Computed values

ZnZr2N [R-3m, no. 166] | PET-OMat-S (machine-learned potential) (remark: without LO-TO splitting) | top zone-centre optical mode: 507 cm^-1
HgZn5Se6 [P3m1, no. 156] | TASK | electron effective mass: 0.16 m0
CaMgIn [P4/nmm, no. 129], at 4 GPa | DFT-HSE06 | average volume per atom: 25.7 Å³/atom
PtPd2Ga [P4/mmm, no. 123] | DFT-PBEsol | average volume per atom: 14.5 Å³/atom
NbCu [P4/mmm, no. 123] | mBEEF | enthalpy of formation: 0.06 eV/atom
HfTiSe2Te2 [P2/m] | PBEsol+DMFT | largest long-lived d-shell local moment in the paramagnetic state: 0.118 μB | highest instantaneous on-site magnetic moment of the d electrons: 1.506 μB | quasiparticle mass enhancement: 1.116
Ba3Ga2O6 [I4/mmm, no. 139] | DFT-HSE06 | enthalpy of formation: -2.36 eV/atom
Mg4RhAg [P4/mmm], at 1.5 GPa | DFT (LDA) | N(E) within ~0.2 eV of EF: 0.282 states/eV per atom
HfZrIn [P4/nmm, no. 129] | DFT-PBEsol | N(E) within ~0.2 eV of EF: 0.898 states/eV per atom | Hill shear modulus: 33.09 GPa | Young's modulus E in the Hill approximation: 89.48 GPa | C11: 124.0 GPa | C12: 97.26 GPa | C13: 62.85 GPa
Cs2SeSO5 [P1] | SevenNet-l3i5 (machine-learned potential) | Hill shear modulus: 4.62 GPa | Young's modulus E in the Hill approximation: 12.47 GPa | largest normal-mode wavenumber at the simulation cell's Brillouin-zone center: 1035 cm^-1 | νH: 0.351 | polycrystalline P-wave velocity: 2.450 km s⁻¹ | transverse sound velocity vt of the polycrystalline aggregate: 1.174 km s⁻¹
Y2AgAuTe [P-6m2, no. 187] | HISS (remark: without LO-TO splitting) | top zone-centre optical mode: 197 cm^-1
Ir8PdPt [P4/m, no. 83] | PET-OMat-S (machine-learned potential) | bulk modulus: 303 GPa
KAuS2 [P4/mbm] | DFT-HSE06 | average volume per atom: 25.5 Å³/atom
Zr2Co2NiIr [C2/m] | DFT-r2SCAN (remark: without LO-TO splitting) | top zone-centre optical mode: 310 cm^-1
CoCuPd8 [Cmmm, no. 65] | DFT-r2SCAN | total magnetic moment per atom: 0.46 μB/atom
LuScAu2O6 [P2/m, no. 10], on the lattice of ScGaAu2O6 | rMS-RPBEl | calculated min. direct gap: 1.104 eV